{"formula": "La5In2Bi2", "sg": "Cmce", "xc": "r²SCAN+rVV10", "magnetic moment per atom [μB per atom]": 0.1}
{"formula": "Na3Mg2UTe6", "sg": "C2/m", "xc": "r²SCAN+rVV10", "magnetic moment per atom [μB per atom]": 0.0}
{"formula": "GdNiO2", "sg": "C2/m", "xc": "r²SCAN+U", "magnetic moment per atom [μB per atom]": 0.0}
{"formula": "V2Ir3Pt3", "sg": "Pm, No. 6", "xc": "DFT (r2SCAN)", "magnetic moment per atom [μB per atom]": 0.1}
{"formula": "NaCrVO5", "sg": "C2/c", "xc": "r²SCAN+U", "magnetic moment per atom [μB per atom]": 0.0}
{"formula": "K2HgAuCl6", "sg": "C2/m, No. 12", "xc": "r²SCAN+rVV10", "magnetic moment per atom [μB per atom]": 0.0}
{"formula": "Fe5Rh", "sg": "Cmmm, No. 65", "xc": "DFT (r2SCAN)", "magnetic moment per atom [μB per atom]": 2.5}
{"formula": "Ra2VSi2O8", "sg": "P4bm, No. 100", "xc": "r²SCAN+U", "magnetic moment per atom [μB per atom]": 0.0}
{"formula": "YCo2Al3", "sg": "Cmcm, No. 63", "xc": "DFT (r2SCAN)", "magnetic moment per atom [μB per atom]": 0.0}
{"formula": "MgTi2Rh5B2", "sg": "P4/mbm, No. 127", "xc": "DFT (r2SCAN)", "magnetic moment per atom [μB per atom]": 0.0}
{"formula": "CaAg2AlF8", "sg": "P2/m", "xc": "DFT (r2SCAN)", "magnetic moment per atom [μB per atom]": 0.1}
{"formula": "Ca5Rh2Bi", "sg": "I4/mcm, No. 140", "xc": "DFT (r2SCAN)", "magnetic moment per atom [μB per atom]": 0.0}
{"formula": "Na3MnAs2", "sg": "Ibam, No. 72", "xc": "DFT (r2SCAN)", "magnetic moment per atom [μB per atom]": 0.7}
{"formula": "Tl3Ce2PuS6", "sg": "C2/m", "xc": "r²SCAN+rVV10", "magnetic moment per atom [μB per atom]": 0.6}
{"formula": "Sr8MgGa2", "sg": "C2/m", "xc": "DFT (r2SCAN)", "magnetic moment per atom [μB per atom]": 0.0}
{"formula": "MoCo", "sg": "R-3m", "xc": "DFT (r2SCAN)", "magnetic moment per atom [μB per atom]": 0.6}